Simulation summary

[DFT (PBEsol)] trigonal intermetallic Sc3Rh2PdGa3 (P31m, no. 157), Sc_Rh^0, 27-atom cell: average DOS within approximately ±0.4 eV of the Fermi level = 0.645 states/eV per atom
[DFT (r2SCAN)] cubic Ag3AsO4 (P-43n, no. 218), Cd_Ag, 1 in 12: average DOS within approximately ±0.4 eV of the Fermi level = 0.049 states/eV per atom
[r2SCAN+D3(BJ)+SOC] RuPt9Pd2 (P4/mmm): average DOS within approximately ±0.4 eV of the Fermi level = 1.297 states/eV per atom
[BEEF-vdW] MAX-phase Ti2AlN, P_N, 1 in 8: average DOS within approximately ±0.4 eV of the Fermi level = 0.469 states/eV per atom